DFT results

Co8Al [I4/mmm, #139]; PBEsol; polycrystalline transverse sound velocity: 3.479 km/s; Debye temperature from elastic constants: 525.8 K
Co4GaSe8 [F-43m]; r²SCAN+rVV10; D(E) averaged from about 0.4 eV below to about 0.4 eV above E_F: 0.519 states/eV per atom
Sc2GaSn3(001) surface [I41/amd, #141], thickness t = 7.5 Å; TM; workfunction: 4.3 eV
Pt2BiSb [P-6m2, #187], neutral Sb vacancy, 32-atom supercell, referenced to the pure elements; r2SCAN; energy of formation: 1.6 eV
Mg3Ag7Ga2 [I4/mmm, #139], neutral Mg vacancy (14-fold site), 24-atom supercell, referenced to the pure elements; PBEsol; energy of formation: 1.2 eV
CaSc2Zn9 [C2/m, #12]; r2SCAN; computed VBM–CBM gap: 0.0 eV
Zr2NbCN2 [P-3m1]; PBEsol (remark: without LO-TO splitting); maximum zone-center phonon frequency (no LO-TO splitting): 610 cm^-1
CoC4N2H8O4 [C2/m]; r²SCAN+rVV10; formation energy: -0.6 eV per atom